bare (100)-oriented silicon surface with asymmetric dimers in a primitive (2×2) pattern, O atom (in C5MoO5; bonded to C; O-C 1.14 Å) of reacted Mo(CO)6 (split into C5MoO5 (on Si) and CO (on Si)), at a coverage of 0.85/nm² | PBEsol ΔSCF on r2SCAN+rVV10 geometries (remark: its lab check passed, but had no case like this; other products may be lower; less sure, as electrons probably drifted into a level that the hole pulls down) | O 1s binding energy (referenced to the vacuum level of the adsorbate-free surface, calibrated to one measured line): 538.57 eV
β-Si3N4 (0001) facet functionalized with NH2 at 6.0/nm² and NH at 6.0/nm², surface N atom (bonded to H and Si, and to Si of the adsorbate; donating an H bond to N; level with the adsorbate-free surface's top heavy atom) beside the adsorbed product of the step N-H* + SiHCl3 → N-SiHCl2* + HCl, at a coverage of 0.67/nm² | r2SCAN on r2SCAN+rVV10 geometries (remark: the product may have lower forms) | Bader atomic charge q(N) in the electronic ground state: -2.04 e | final-state Bader charge of N, including the core-hole charge: -1.61 e
alpha-quartz SiO2, carbon–oxygen complex (C_Si–O_i), charge +1, spin 1/2, about C1 symmetry, nucleus: O with 1 O at 1.33 Å and 1 Si at 1.71 Å, 1.33 Å from the atom with the most spin | PBEsol on HSE06 geometries | a_iso(¹⁷O): -11.2 MHz | ¹⁷O dipolar hyperfine coupling T (A∥ = a_iso + 2T): -51.8 MHz | quadrupolar coupling constant χ of oxygen-17: -11.6 MHz | ∫(ρ↑ − ρ↓) dV over the atom's Voronoi cell: 0.293 electrons
interstitial oxygen near the interface between amorphous SiO2 and the underlying amorphous InGaZnO4, z = 1.1 Å into a-InGaZnO4 (z = 0 at interface 2), nearest bonded atoms 3 In at q = +2, 1 Ga and 2 Zn at q = -2 | HISS (remark: one site in one model; shallow levels aren't counted; the defect moves or rebonds away from this site) | stable charge state at the VBM of amorphous InGaZnO4: 2 e | q(EF = E_CBM), a-InGaZnO4: -2 e
elementary step CHC* → CH* + C* over Mo(110) in the presence of 6.2 preadsorbed O* per nm², simulation cell of 1.12 nm² in the surface plane | r2SCAN+rVV10//rev-vdW-DF2 (remark: the same calculation in rev-vdW-DF2 missed its lab check on clean surfaces' barriers) | activation energy from the adsorbed reactant: 1.48 eV | transition-state destabilisation relative to the clean surface, both energies referenced to the gas (positive = less stable): 0.87 eV
CH2OH* ⟶ CHOH* + H* dissociation on the mixed Ru/Si-terminated (110) facet of RuSi (CsCl type) | harmonic transition-state theory on r2SCAN+rVV10//rev-vdW-DF2 (remark: the same calculation in rev-vdW-DF2 missed its lab check on barriers) | log10 kf(200 °C) in s⁻¹: 6.6 | log10 kf(300 °C) in s⁻¹: 7.7 | log10 kf(400 °C) in s⁻¹: 8.6 | base-10 logarithm of the per-site reverse rate constant in s⁻¹ at 300 °C and unit coverages: 7.1
p(2×2)-O/Ir(111) (0.25 ML, fcc hollow), B atom (in B2H4; bonded to 2 H and B, and to O and Ir of the surface) of reacted B2H6 (split into B2H4 (on Ir and O) and 2 × H (on Ir)), at a coverage of 0.98/nm² | r2SCAN+rVV10 (remark: other products may be lower) | bond distance R(B–H): 1.40 Å | d(B–B): 1.78 Å | length of the B-O bond to the substrate: 1.35 Å | length of the B-Ir bond to the substrate: 2.17 Å | height relative to the topmost heavy atom of the surface before adsorption: 0.8 Å
pristine Ru(0001), surface Ru atom (bonded to 9 Ru, and to Cl of the adsorbate; level with the adsorbate-free surface's top heavy atom; one of 6 alike) beside reacted SOCl2 (split into OS (on Ru) and 2 × Cl (on Ru)), at a coverage of 0.99/nm² | r2SCAN on r2SCAN+rVV10 geometries (remark: other products may be lower) | Bader atomic charge q(Ru) in the electronic ground state: 0.08 e | final-state Bader charge of Ru, including the core-hole charge: -0.20 e | range (max − min) of Ru 3d5/2 shifts over like atoms in the initial-state approximation: 0.06 eV
hydroxylated monoclinic HfO2(-111), with 2.3 terminal OH and 2.3 bridging OH per nm², Hf atom (in C7H12HfNO; bonded to O, N and 5 C, and to 2 O of the surface) of the adsorbed product of the step O-Hf(C5H5)(NMe2)2* + H2O → O-Hf(C5H5)(NMe2)(OH)* + HNMe2 (earlier: HfCp(NMe2)3 binds at O-H and loses NMe2 as HNMe2), coverage 0.76 per nm² | r2SCAN ΔSCF on r2SCAN+rVV10 geometries (remark: not checked against measurements; the product may have lower forms; less sure for a transition metal in a compound) | shift in Hf 4f7/2 binding energy from that of Hf bound to 3 N and 5 C in tris(dimethylamido)cyclopentadienylhafnium vapour: 0.77 eV | initial-state part of the Hf 4f7/2 shift (relative to Hf bonded to 3 N and 5 C in gaseous HfCp(NMe2)3): 1.56 eV | final-state (screening) part of the Hf 4f7/2 shift (relative to Hf bonded to 3 N and 5 C in gaseous HfCp(NMe2)3): -0.79 eV
a 4-atom Au cluster on hydroxylated α-Al2O3(0001), with 15.3 bridging OH per nm², lowest form found, unreacted with the surface | r2SCAN+rVV10 (remark: this method missed its lab check) | cluster binding energy per atom vs. separated adatoms on the surface (positive = bound): 1.31 eV | E_f/atom, referenced to the bulk metal: 1.49 eV | cohesive energy per atom of the adsorbed cluster, including its bonding to the surface, vs. free atoms (positive = bound): 2.33 eV | fragmentation energy into adsorbed clusters of 2 and 2 atoms: 0.95 eV
bilayer of GaSe-type In2SSe (S-In-In-Se from the bottom) on InSe midway between AbbA BccB and AbbA CaaC stacking, stacking listed bottom to top, anions in uppercase, layers strained to a common in-plane lattice constant | DFT-LDA (remark: not checked against measurements) | E − E(AbbA BccB): 22.87 meV per unit cell | van der Waals gap (distance between facing atomic planes): 2.983 Å | electrostatic potential difference (vacuum above minus vacuum below): 148.9 mV
amorphous InGaZnO4, Zn atom (bonded to 5 O; 3.78 Å from the defect) at interstitial H (charge -1; as H on metal; nearest metals In at 1.8 Å, In at 2.0 Å, Ga at 3.0 Å, Ga at 3.0 Å and In at 3.1 Å) | HSE06 on r2SCAN geometries (remark: such values missed their lab check; a learned potential made the glass; usually not the lowest form at this charge; includes a lasting rearrangement of the glass) | C_Q(⁶⁷Zn): -21.1 MHz
HfO2:Sn (12.5 cat%) in the monoclinic P21/c phase, fully relaxed Hf28Sn4O64 supercell, one special quasi-random structure | HSE (remark: not checked against measurements) | calculated electronic band gap (counting any defect levels): 5.3 eV
GaN, yttrium substituting for gallium (Y_Ga), lowest formation energy configuration for each q | r²SCAN (remark: not checked against measurements) | lowest principal elastic dipole moment at charge 0 (positive sign: defect expands the lattice): 11.2 eV | intermediate principal elastic dipole component, charge 0 (sign convention: positive = expansive): 15.3 eV | P1 in the 0 charge state (elastic dipole principal values ordered P1 ≥ P2 ≥ P3, positive for dilatation of the crystal): 15.3 eV
the reaction Al(CH3)* + H* → Al* + CH4* on Ni(111) | rev-vdW-DF2 | Al-C bond length in the transition state (breaking bond): 2.15 Å | r(C···H) of the newly forming bond in the transition structure: 1.50 Å | magnitude of the TS imaginary frequency with the slab atoms held fixed: 1223 cm-1 | net atomic Bader charges summed over the adsorbate in the transition state: 1.15 e | zero-point energy correction to the forward activation energy: -0.05 eV
gas-phase electron-impact dissociative ionization e + SiH(SH) → SiH⁺ + SH + 2e | PBE0-D3(BJ)//ωB97X-D3(BJ) (remark: not checked against measurements) | minimum energy thermochemically required for the reaction at 0 K: 11.89 eV
amorphous TiO2 with 4.1 OH per nm², MoO2Br2 adsorbed, 1.46 nm² cell, gas at 10 Pa | transition-state theory on r2SCAN+rVV10 (remark: not checked against measurements; one patch of a glass that a learned potential made) | log10(θ) at adsorption-desorption equilibrium for the intact molecule, 250 °C, reactions ignored: -2.0
amorphous InGaZnO_x (In/Ga/Zn molar ratio 2/1/1), O atom (bonded to 3 In and 1 Zn at 2.04 to 2.25 Å), defect-free quenched configuration #3 | HSE06 on r2SCAN geometries (remark: such values missed their lab check; a learned potential made the glass) | C_Q(¹⁷O): -4.20 MHz
electron-induced loss of a singly charged chlorine cation from gas-phase ZnCl(O2CH) leaving neutral Zn(O2CH) and 2 free electrons | CCSD(T)//ωB97X-D3(BJ) (remark: not checked against measurements) | minimum energy thermochemically required for the reaction at 0 K: 17.38 eV
wurtzite AlN with Zn on 12.5% of the cation sites and Hf on 12.5% of the cation sites, stress-free, one quasi-random Al36Zn6Hf6N48 cell, single domain | r²SCAN (remark: the same calculation in r2SCAN+rVV10 missed its lab check) | piezoelectric charge coefficient (d33): 11.4 pm/V | piezoelectric charge coefficient (d31): -4.3 pm/V | piezoelectric charge coefficient (d15): -2.6 pm/V | piezoelectric strain coefficient d33,f of a laterally clamped film, along c: 7.66 pm/V
an isolated pair of neutral O and Sb atoms, lowest electronic state found, classical scattering by the repulsive part of the potential, by centre-of-mass energy | scalar-relativistic r2SCAN (remark: not checked against measurements) | MTCS at 100 eV: 3.13 Å² | MTCS at 300 eV: 1.84 Å² | MTCS at 1000 eV: 0.903 Å² | MTCS at 3000 eV: 0.411 Å²
β-Ga2O3 [C2/m], N on O's site, charge +1, on the O site with 3 Ga at 1.84 to 1.94 Å, atom: Ga with 3 O at 1.83 to 1.87 Å and 1 N at 1.96 Å, 2.0 Å from the defect | PBEsol ΔSCF on r2SCAN geometries (remark: such values missed their lab check, which had only other elements) | ΔEB(Ga 2p) relative to the same site in the perfect lattice: 0.39 eV | Ga 2p BE shift referenced to the mean over Ga sites in the pristine host: 0.45 eV
Al at the coincidence interface of Cu(111) with Ti-terminated TiN(111), one solute atom per 0.66 nm², matched at 4:3 surface cells, rotated by 30°, TiN strained by -2.4% and -2.4% | RPBE (remark: the same calculation in r2SCAN missed its lab check; an idealized interface, with no sites tried inside the TiN; the conductor would break within itself first) | ΔW_sep per solute atom (Rice-Wang), solute on the TiN fracture surface, negative for embrittlement: 0.93 eV
an isolated pair of neutral Ni and Zn atoms, lowest electronic state found | scalar-relativistic r2SCAN | energy of the next electron configuration found above the lowest at 1.4 Å separation: 0.50 eV | energy of the next electron configuration found above the lowest at 1.5 Å separation: 0.53 eV | energy of the next electron configuration found above the lowest at 1.6 Å separation: 0.39 eV | energy of the next electron configuration found above the lowest at 1.8 Å separation: 0.22 eV | energy of the next electron configuration found above the lowest at 2 Å separation: 0.26 eV | energy of the next electron configuration found above the lowest at 2.2 Å separation: 0.21 eV
PtAl2 [Fm-3m, No. 225], H bound to the Pt vacancy, nearest neighbors of H: 2 Al | r2SCAN+rVV10 on rescaled r2SCAN geometries (remark: not checked against measurements) | Eb of interstitial H to the vacancy (no ZPE, Eb > 0 for attraction): 0.63 eV | H–vacancy binding energy (relative to interstitial H, positive for attraction, with r2SCAN ZPE correction): 0.63 eV
α-In2Se3 homobilayer (both tetrahedrally coordinated sides at the outer surfaces) switching from AbBcA BaCcB to AbBcA CbAaC by interlayer sliding, 4 GPa out-of-plane compression, bottom-to-top site notation, anions capitalized | optB86b-vdW (remark: not checked against measurements; a layer's own planes slip at some shifts, so it may keep its form only by symmetry) | lattice constant set equal to that of the freestanding monolayer: 4.047 Å | change in the electrostatic potential offset (upper vacuum plateau minus lower): -123.6 mV | half the magnitude of the change in 2D out-of-plane polarization on switching: 0.547 pC/m
gaseous TaCl(OEt)⁺, cation of: chloro(ethoxo)tantalum | ωB97M-V//ωB97X-D3(BJ) (remark: a ground state's spin is unsure) | multiplicity of the electronic ground state: 3
TiSi2 [Fddd, No. 70], free-standing [100] nanowire (d = 0.95 nm), a < b < c setting, 24 atoms per wire unit cell, composition Ti8Si16 | r²SCAN (remark: partly reconstructed from the ideal cut; magnetic here, unlike the bulk, perhaps spuriously; functionals differ widely on its moments; its moments gain little, and may vanish with more k-points) | Fermi-level DOS per atom: 0.492 states/(eV atom)
removal of one oxygen atom from an isolated OsOCl molecule to leave OsCl | r2SCAN-D4//ωB97X-D3(BJ) (remark: not checked against measurements) | energy required to break the bond at T = 0 K: 6.30 eV
gaseous SnH3(tBu)⁻, doublet, anion of: (tert-butyl)trihydridotin | ωB97X-D3(BJ) (remark: the ion is at best metastable) | maximum spin population from Hirshfeld analysis on one lone hydrogen atom attached to the central tin atom: 0.19 | Hirshfeld spin population on the tert-butyl ligand: 0.35
amorphous InGaZnO_x (In/Ga/Zn molar ratio 10/1/1), O atom (bonded to 2 In and 1 Ga; 3.04 Å from the defect) at an O vacancy (charge 0; the missing O was bonded to 2 In and 1 Zn; nearest metals In at 1.7 Å, In at 1.9 Å, Zn at 2.1 Å, In at 3.4 Å and In at 3.5 Å) | HSE06 on r2SCAN geometries (remark: such values missed their lab check; a learned potential made the glass; it may ionize in a larger cell) | C_Q(¹⁷O): 3.94 MHz
tetragonal P4mm PbTiO3(001) ferroelectric capacitor with Pt(001) electrodes under short-circuit boundary conditions, 17 cation planes thick, ending in TiO2, fcc Pt strained to fit the film, abrupt single-domain model, with Zr in place of all the outermost cations at its top interface, polarized toward the top interface | TASK on r2SCAN+rVV10 geometries (remark: not checked against measurements; a band edge is near the Fermi level in r2SCAN+rVV10, so carriers may spill into the film) | change in conduction band offset at the top electrode relative to the stoichiometric interface: 1.59 eV